Compound, Space group, Functional, Result
C13H11Cl2N3O3, P21, HSE06, theoretical direct band gap 2.99 eV; theoretical E_g (with SOC) 2.99 eV
EuBr3·6H2O, #13, r2SCAN+rVV10, average Bader charge of Eu 2.18 e; average Bader charge of O -1.24 e; average Bader charge of H 0.61 e; average Bader charge of Br -0.69 e
Ag2Au3Sn2, #12, r2SCAN, partial DOS of Ag 4d states at E_F per eV and Ag atom 0.055; partial DOS of Au 5d states at E_F per eV and Au atom 0.087; partial DOS of Sn 5s states at E_F per eV and Sn atom 0.079; partial DOS of Sn 5p states at E_F per eV and Sn atom 0.54
Ti2Pd2Zn3, C2/m, r2SCAN, mean Bader atomic volume of titanium 10.5 Å^3; mean Bader atomic volume of palladium 20.8 Å^3; mean Bader atomic volume of zinc 14.6 Å^3
Ca2V(PO4)(P2O7), #14, r2SCAN+U, first-neighbor distance r(P–O) 1.49 angstrom; first-neighbor distance r(V–O) 1.96 angstrom; first-neighbor distance r(Ca–O) 2.31 angstrom
Ba3Sc2O6, #139, r2SCAN, conduction-band effective mass parallel to the ab plane 0.74 m0
Zn2InF8, #2, r2SCAN+rVV10, hole mass m_h along the layers 4.3 m0; hole DOS effective mass 6.5 m0; N_v at 300 K 4.2e+20 cm⁻³; ΔE to next VB (same spin) 0.20 eV; energy distance to the opposite-spin VBM 0.34 eV
Y5Co2Te2, Cmcm, r2SCAN+rVV10, shear modulus 37.8 GPa; Young's modulus E 95.2 GPa; Poisson's ratio ν 0.26; density 6.06 g/cc; B 65.8 GPa; universal anisotropy 0.17
CaYb(CN2)Cl2, Cm, r2SCAN, principal EFG component V_zz at the C site -4.20 ×10²¹ V/m²; asymmetry parameter η of the C EFG tensor 0.05
C20H28CuN10O8, #2, r2SCAN+rVV10, theoretical direct band gap 2.32 eV
KLi2LaBr6, #146, r2SCAN+rVV10, formation energy from the elements -2.0 eV/atom
BaSrSn2Bi, #44, r2SCAN+rVV10, electronic density of states at the Fermi level N(E_F) 0.37 per eV per atom
BaNiRhGe2, #119, r2SCAN, optical absorption per unit volume of a small spherical particle in water between 400 and 700 nm 21 μm²/μm³; optical absorption per unit volume of a small spherical particle in water between 700 and 1350 nm 6.8 μm²/μm³
La3PdN, #10, r2SCAN+rVV10, average Bader charge of La 1.17 e; average Bader charge of Pd -1.70 e; average Bader charge of N -1.80 e
Sr5Al5Bi, #187, r2SCAN, atomic volume 29 A^3/atom
TlScF4, #15, r2SCAN, mean Bader atomic volume of thallium 29.0 Å^3; mean Bader atomic volume of scandium 8.2 Å^3; mean Bader atomic volume of fluorine 15.3 Å^3